We ran r2SCAN meta-GGA on Ba1 O4 Tm2 in #62 and found that its optical permittivity ε_opt is 3.99, its ε_ionic is 13.0, its optical refractive index is 2.00, its linear birefringence is 0.025, its sub-bandgap reflectance is 0.111 and its clamped-ion polarisability is 12.4 Å³ per formula unit.

When MnC12N4H8Se2Cl2 in #2 is calculated with HSE06 hybrid DFT, the optical permittivity ε_opt is 3.40, the optical refractive index is 1.84, the linear birefringence is 0.423, the sub-bandgap reflectance is 0.088 and the clamped-ion polarisability is 37.1 Å³ per formula unit.

We ran HSE06 hybrid DFT on Cu2 Ge4 O13 Sc2 in #11 and found that its optical permittivity ε_opt is 3.34, its optical refractive index is 1.83, its linear birefringence is 0.100, its sub-bandgap reflectance is 0.085 and its clamped-ion polarisability is 27.5 Å³ per formula unit.

We ran HSE06 hybrid DFT on sodium monoxide in #225 and found that its optical permittivity ε_opt is 2.68, its optical refractive index is 1.64, its linear birefringence is 0.000, its sub-bandgap reflectance is 0.058 and its clamped-ion polarisability is 3.56 Å³ per formula unit.

We ran r2SCAN+U and HSE06 on K1 Ni1 O9 P3 in #146 and found that its optical permittivity ε_opt is 2.30, its ε_ionic is 2.35, its optical refractive index is 1.52, its linear birefringence is 0.002, its sub-bandgap reflectance is 0.042 and its clamped-ion polarisability is 14.9 Å³ per formula unit.

When Cl9 Cs5 Nb2 S4 in #71 is calculated with r2SCAN and r2SCAN+rVV10, the optical permittivity ε_opt is 3.22, the ε_ionic is 2.57, the optical refractive index is 1.79, the linear birefringence is 0.089, the sub-bandgap reflectance is 0.081 and the clamped-ion polarisability is 61.1 Å³ per formula unit.

When B3 Bi1 Cd4 O10 in #8 is calculated with HSE06 hybrid DFT, the optical permittivity ε_opt is 3.78, the optical refractive index is 1.94, the linear birefringence is 0.037, the sub-bandgap reflectance is 0.103 and the clamped-ion polarisability is 25.2 Å³ per formula unit.

When Cd1 Cl2 O1 Pb1 in #14 is calculated with r2SCAN meta-GGA, the optical permittivity ε_opt is 4.04, the ε_ionic is 9.45, the optical refractive index is 2.01, the linear birefringence is 0.028, the sub-bandgap reflectance is 0.113 and the clamped-ion polarisability is 13.8 Å³ per formula unit.